First-principles data

Crystal & Space group & Functional & Volume [Å³/atom] \\
\hline
TiTa2V3 & R-3m & GGA-PBE & 16 \\
GdBi6Te2 & P-3m1 & r2SCAN meta-GGA & 36 \\
TmPd6CuSb & F-43m & r2SCAN meta-GGA & 17 \\
Sc2Mg7Ti2Ni3 & P4/mmm & GGA-PBE & 19 \\